SiCl4 adsorbed on a silicon-terminated Mo3Si(110) slab precovered with 5.9 iodine atoms per nm², lateral cell area: 1.35 nm²; rev-vdW-DF2; d_Cl–Si of the adsorbed species 2.04 Å